First-principles data

[rev-vdW-DF2] Al(CH3)2* → Al(CH3)* + CH3* on Al-terminated Al3Ti(110) (remark: this method missed its lab check; no saddle, as the path falls straight to the products; the top lies below the separated reactants or products): energy of the highest point on the proposed path relative to the adsorbed reactant = 0.03 eV
[optB88-vdW//rev-vdW-DF2] breakdown of CCHCCHC* into CCHC* and CHC* on an Ru(0001) surface carrying a preadsorbed O layer of 9.8 atoms per nm², A = 1.02 nm² (remark: the same calculation in rev-vdW-DF2 missed its lab check on clean surfaces' barriers; the layer rearranges into a higher form than its reference, and a lower one may exist; no saddle was found on the path): energy of the highest point on the proposed path relative to the adsorbed reactant = 1.77 eV, ΔE from the separately adsorbed products to the top of the proposed path = 1.10 eV, adsorbate-induced change in the proposed pathway's maximum energy with respect to the clean surface (gas reference) = 2.56 eV